Simulation summary

1. rutile MgF2 (P42/mnm), Hf on Mg's site: r2SCAN nearest-neighbour Hf–F distance, charge state +1 2.03 Å, distance of the Hf atom from the lattice site, charge +1 0.01 Å, nearest-neighbour Hf–F distance, charge state 0 2.08 Å, distance of the Hf atom from the lattice site, charge 0 0.12 Å, nearest-neighbour Hf–F distance, charge state -1 2.01 Å, distance of the Hf atom from the lattice site, charge -1 0.41 Å